Computed values

monoclinic HfO2 (space group P21/c), Zr on Hf's site next to a vacancy of O, charge +1, spin 1/2, on the O site with 3 Hf at a mean 2.08 Å, about C1 symmetry, nucleus: O with 4 Hf at 2.10 to 2.29 Å, 6.01 Å from the atom with the most spin by r²SCAN on HSE06 geometries -> nuclear quadrupole coupling constant of ¹⁷O -1.01 MHz, Voronoi spin population of the atom 0.011 electrons
α-Al2O3 (space group R-3c), Ca on Al's site next to Hf on Al's site, charge +2, spin 1, about C1 symmetry, nucleus: O with 3 Al at 1.86 to 1.93 Å and 1 Ca at 2.14 Å, 2.14 Å from the atom with the most spin by r²SCAN on HSE06 geometries -> nuclear quadrupole coupling constant of ¹⁷O -5.45 MHz, Voronoi spin population of the atom 0.377 electrons
monoclinic ZrO2 (space group P21/c), F in an interstitial position neighboring Ga on the Zr site, charge -1, spin 1/2, about C1 symmetry, nucleus: O with 3 Zr at 2.05 to 2.11 Å, 4.59 Å from the atom with the most spin by r²SCAN on HSE06 geometries (remark: this charge is never the stable one) -> nuclear quadrupole coupling constant of ¹⁷O -0.65 MHz, Voronoi spin population of the atom 0.022 electrons